{"formula": "Be2ZnTe3", "sg": "Cc, monoclinic", "xc": "r2SCAN", "magnetic moment per atom [μ_B/atom]": 0.00}
{"formula": "Ga3RuMg2", "sg": "P6_3/mmc, hexagonal", "xc": "r2SCAN", "magnetic moment per atom [μ_B/atom]": 0.08}
{"formula": "Lu2Fe2Cl", "sg": "P63/mmc", "xc": "r2SCAN", "remark": "the magnetic order is undecided", "magnetic moment per atom [μ_B/atom]": 0.40}
{"formula": "CsCrN2", "sg": "Fd-3m", "xc": "r2SCAN", "magnetic moment per atom [μ_B/atom]": 0.25}
{"formula": "Ag2Nb", "sg": "P6/mmm, hexagonal", "xc": "r2SCAN", "magnetic moment per atom [μ_B/atom]": 0.00}
{"formula": "tetragonal Mn2B", "xc": "r2SCAN", "magnetic moment per atom [μ_B/atom]": 0.02}
{"formula": "Nb2S", "sg": "P4/nmm, tetragonal", "xc": "r2SCAN", "magnetic moment per atom [μ_B/atom]": 0.00}
{"formula": "CoSmAsO", "sg": "P4/nmm, tetragonal", "xc": "r2SCAN", "remark": "4f moments left out; the magnetic order is undecided", "magnetic moment per atom [μ_B/atom]": 0.14}